Calculated properties

interstitial B at the coincidence interface of Al3Sc(111) with Ti(0001), one solute atom per 0.87 nm², matched at 1:4 surface cells, rotated by 0°, Ti strained by -1.6% and -1.6% by DFT-r2SCAN (remark: this method missed its lab check; an idealized interface, with no sites tried inside the Ti; a lower, rearranged form isn't counted; the conductor would break within itself first) → change in ideal work of separation per segregant atom, Rice-Wang thermodynamic model, segregant on the Al3Sc fracture surface (negative if embrittling) 0.22 eV, change in interfacial work of separation ΔW_sep per area, solute on the Al3Sc side after fracture 0.04 J/m2
W-site P at the symmetric tilt grain boundary with (103) boundary plane and [010] tilt axis in C11b WSi2, solute coverage of one atom per 1.00 nm² by DFT-PBEsol (remark: not checked against measurements) → ΔW_sep per solute atom (Rice-Wang), solute at the most stable site of either fracture surface, negative for embrittlement -3.38 eV